Simulation summary

| formula | space group | method | remark | magnetic moment [μB per atom] | measured |
|---|---|---|---|---|---|
| ordered Hg0.5Cd0.5O | R-3m, No. 166 | r2SCAN+rVV10 | - | 0.00 | - |
| BeZr6I12 | R-3 | r2SCAN+rVV10 | - | 0.00 | - |
| GaSbO4 | P2/c | r2SCAN | - | 0.00 | - |
| Sc2SnC | P6_3/mmc, No. 194 | r2SCAN | - | 0.00 | - |
| ordered Mg0.5Zn0.5O | P3m1, No. 156 | r2SCAN | - | 0.00 | - |
| erbium trialuminide | Pm-3m, No. 221 | r2SCAN | 4f moments left out | 0.00 | saturation moment per atom = 1.55 μB (saturation reported difficult to reach) |
| LaInI | R-3m | r2SCAN | - | 0.00 | - |
| monoclinic Pb3(PO4)2 | C2/c | r2SCAN | - | 0.00 | - |
| Mo3O2S6 | P321, No. 150 | r2SCAN+D4 | - | 0.00 | - |
| LiTi2S4 | P3m1 | vdW-DF-cx | - | 0.00 | - |
| Rb2RaH4 | I-42d, No. 122 | r2SCAN+rVV10 | - | 0.00 | - |
| thorium oxide telluride | P4/nmm, No. 129 | r2SCAN+rVV10 | - | 0.00 | - |
| SrIr2Si2 | I4/mmm, No. 139 | r2SCAN | - | 0.00 | - |
| Au2InGa2Sn | P-4m2, No. 115 | r2SCAN+rVV10 | - | 0.00 | - |
| Ra3ScRhO6 | C2/m, No. 12 | r2SCAN | - | 0.00 | - |
| SrTaAsO6 | P312, No. 149 | PBE | - | 0.00 | - |
| ThNiSb | F-43m, No. 216 | r2SCAN | - | 0.00 | - |
| ReO(PO4) | P4/n, No. 85 | r2SCAN | - | 0.00 | - |
| AcS | Cmcm, No. 63 | r2SCAN | - | 0.00 | - |
| elpasolite cesium sodium yttrium fluoride | - | r2SCAN | - | 0.00 | - |
| Bi2Hf4N3 | P-3m1, No. 164 | r2SCAN | - | 0.00 | - |
| Zn2ThGe4O12 | R-3, No. 148 | r2SCAN | - | 0.00 | - |
| double perovskite Ca2GaTaO6 | - | r2SCAN | - | 0.00 | - |
| Ca2LaYNi8 | R3m | r2SCAN | - | 0.00 | - |
| LuNiGa4 | Cmcm, No. 63 | r2SCAN | - | 0.00 | - |
| potassium nitrite | P2_1/c, No. 14 | r2SCAN+rVV10 | - | 0.00 | - |
| RbZnScF6 | F-43m, No. 216 | r2SCAN | - | 0.00 | - |
| BiICl2 | C2/m, No. 12 | optB86b-vdW | - | 0.00 | - |
| Th2N2S | P-3m1, No. 164 | HSE06 | - | 0.00 | - |
| BaCu2S2 | C2/m, No. 12 | r2SCAN | - | 0.00 | - |
| wurtzite-derived BeCN2 | - | r2SCAN | - | 0.00 | - |
| silver indium pyrophosphate | P2_1/c, No. 14 | r2SCAN | - | 0.00 | - |